Calculated properties

Within DFT-r2SCAN, Nb₂ScLuSi₂ (space group #46) (remark: doubtful: the cells may differ in a second way, such as a distortion that only some of them made, so their differences needn't come from the stated change) is found to have an energy relative to the P4mm ordering of -3.416 meV/atom.

Bi₂Na₂O₂SSe (space group #8) was studied in vdW-DF-cx (remark: doubtful: it includes the strain energy of another functional's geometry), where its energy relative to the P4mm ordering equals 9.326 meV/atom.

Within r2SCANh, Ag₂Sr₂SeTeF₂ (space group #35) (remark: doubtful: it includes the strain energy of another functional's geometry) is found to have an energy relative to the P4mm ordering of 2.241 meV/atom.

Within PET-MAD-S 1.6 (machine-learned potential), SnCdPb₂S₄ (space group #123) is found to have an energy relative to the P4mm ordering of 11.99 meV/atom.

Within PET-OMAD-S (machine-learned potential), GaAlRe₂Si₂ (space group #11) is found to have an energy relative to the P4mm ordering of 5.370 meV/atom.

Within r2SCAN+SOC, Mg₂Sr₂SiGe (space group #51) (remark: doubtful: it includes the strain energy of another functional's geometry) is found to have an energy relative to the P4mm ordering of -0.050 meV/atom.